Calculations on tetragonal Sc₂S₂Se (100) in I-4m2 (film thickness 7.5 Å) with LDA yield a surface energy per unit area of 0.6 J m⁻². Calculations on monoclinic Ge₇C (010) in Cm (film thickness 7.6 Å) with PBEsol yield a surface energy per unit area of 0.9 J m⁻². With PBEsol, we obtain for rock-salt BaS (110) (film thickness 11.2 Å) a surface energy per unit area of 0.7 J m⁻². Calculations on the (111) surface of PdPt3 in Pm-3m (9.1 Å film) with PET-OMat-S (machine-learned potential) yield a surface energy per unit area of 1.5 J m⁻². Calculations on tetragonal Ta₂NbRu₃ (110) in P4/mmm (film thickness 8.6 Å) with PBEsol yield a surface energy per unit area of 2.5 J m⁻². Calculations on hexagonal InN (11-20) (film thickness 7.2 Å) with PBE yield a surface energy per unit area of 1.2 J m⁻². With vdW-DF, we obtain for the (110) surface of α-WB in I41/amd (6.6 Å film) (remark: doubtful: it includes the strain energy of another functional's geometry) a surface energy per unit area of 2.0 J m⁻². With SevenNet-l3i5 (machine-learned potential), we obtain for the (100) surface of CdZnO2 in Pmn21 (10.2 Å film) a surface energy per unit area of 0.7 J m⁻². With revPBE, we obtain for the (110) surface of zinc-blende CdTe in F-43m (4.6 Å film) (remark: doubtful: it includes the strain energy of another functional's geometry) a surface energy per unit area of 0.1 J m⁻². With PET-OMAD-S (machine-learned potential), we obtain for zinc-blende GaP (110) (film thickness 9.7 Å) a surface energy per unit area of 0.9 J m⁻². In experiments on the (110) surface of GaP (F-43m), the surface energy is 1.9 J/m² (zinc-blende, (110) face). With r²SCAN+rVV10, we obtain for trigonal GaAl₂N₃ (11-20) in P-3m1 (film thickness 8.7 Å) (remark: doubtful: it includes the strain energy of another functional's geometry) a surface energy per unit area of 3.2 J m⁻². With PBEsol, we obtain for orthorhombic ordered InSe₀.₅S₀.₅ (100) in Pmn2₁ (film thickness 4.0 Å) a surface energy per unit area of 0.2 J m⁻². Calculations on tetragonal HfZr₂N₃ (110) in I4/mmm (film thickness 9.2 Å) with rev-vdW-DF2 (remark: doubtful: it includes the strain energy of another functional's geometry) yield a surface energy per unit area of 1.9 J m⁻². Calculations on the (100) surface of CaBe2Ge2 in P4/nmm (8.1 Å film) with PET-OMAD-S (machine-learned potential) yield a surface energy per unit area of 1.0 J m⁻². Calculations on the (0001) surface of In2S3 in R-3c (11.7 Å film) with PBE+D3(BJ) (remark: doubtful: it includes the strain energy of another functional's geometry) yield a surface energy per unit area of 0.3 J m⁻². With PET-MAD-S 1.6 (machine-learned potential), we obtain for orthorhombic PtSn₄ (001) in Ccce (film thickness 12.8 Å) a surface energy per unit area of 0.6 J m⁻². With PBEsol, we obtain for monoclinic TiMoGeSi₃ (100) in C2 (film thickness 8.3 Å) a surface energy per unit area of 2.0 J m⁻². Calculations on rhombohedral Tl₃AsSe₃ (11-20) in R3m (film thickness 9.8 Å) with PBEsol yield a surface energy per unit area of 0.3 J m⁻². Calculations on monoclinic ordered In₀.₄Ga₀.₆As (100) in C2 (film thickness 4.6 Å) with PBEsol yield a surface energy per unit area of 0.9 J m⁻². Calculations on cubic CaMgGe (110) in F-43m (film thickness 14.4 Å) with PBE yield a surface energy per unit area of 0.7 J m⁻². Calculations on tetragonal Cs₂CdF₄ (001) in I4/mmm (film thickness 14.9 Å) with vdW-DF-cx (remark: doubtful: it includes the strain energy of another functional's geometry) yield a surface energy per unit area of 0.2 J m⁻². Calculations on α-WO₃ (100) in P4/ncc (film thickness 5.2 Å) with r²SCAN yield a surface energy per unit area of 0.9 J m⁻². With AM05, we obtain for orthorhombic ordered MgS₀.₂Se₀.₆Te₀.₂ (100) in Imm2 (film thickness 6.4 Å) (remark: doubtful: it includes the strain energy of another functional's geometry) a surface energy per unit area of 0.5 J m⁻². Calculations on orthorhombic ordered W₀.₅Mo₀.₅ (001) in Imma (film thickness 13.5 Å) with EAM (force field) yield a surface energy per unit area of 2.4 J m⁻². Calculations on orthorhombic Ag₃Sn (100) in Pmmn (film thickness 7.1 Å) with PET-OMat-S (machine-learned potential) yield a surface energy per unit area of 0.6 J m⁻². With PBEsol, we obtain for tetragonal ZrO₂ (100) (film thickness 7.1 Å) (remark: doubtful: it includes the strain energy of another functional's geometry) a surface energy per unit area of 1.2 J m⁻². As measured, ZrO2 (tetragonal, P42/nmc) has a mean surface energy of 0.9 J/m² (nanostructure, surface enthalpy, nanocrystalline samples, area from XRD crystallite size, oxide melt solution calorimetry). Calculations on hexagonal Sr₃CrN₃ (0001) in P6₃/m (film thickness 5.3 Å) with PET-OMat-S (machine-learned potential) yield a surface energy per unit area of 0.4 J m⁻². Calculations on the (001) surface of rock-salt ZrN in Fm-3m (11.4 Å film) with r²SCAN yield a surface energy per unit area of 1.6 J m⁻². Calculations on monoclinic LiAsSe₂ (110) in C2/m (film thickness 10.8 Å) with LDA (remark: doubtful: it includes the strain energy of another functional's geometry) yield a surface energy per unit area of 0.3 J m⁻². With MACE-MPA-0 (machine-learned potential), we obtain for hexagonal Ti (0001) in P6/mmm (film thickness 10.3 Å) a surface energy per unit area of 2.4 J m⁻². As measured, Ti (phase not stated) has a mean surface energy of 1.7 J/m² (high temperature, printed temperature unit doubtful). Calculations on monoclinic CoAl₅ (001) in P2/m (film thickness 13.0 Å) with r²SCAN (remark: doubtful: it includes the strain energy of another functional's geometry) yield a surface energy per unit area of 1.1 J m⁻². With PBE, we obtain for tetragonal TiNbN₂ (001) in I4₁/amd (film thickness 8.6 Å) (remark: doubtful: it includes the strain energy of another functional's geometry) a surface energy per unit area of 1.2 J m⁻².